DFT results

HISS run on O-vacancy defect near the interface of an amorphous Al₂O₃ film on amorphous SiO₂, site with 1 Al and 1 Si neighbors in amorphous SiO₂, 1.4 Å away from interface 2 (remark: one site in one model; shallow levels aren't counted) finished: stable defect charge at EF − EV = 0, with EV that of a-Al₂O₃ = 2 e, stable charge q with the Fermi energy at the amorphous Al₂O₃ conduction-band edge = 0.00 e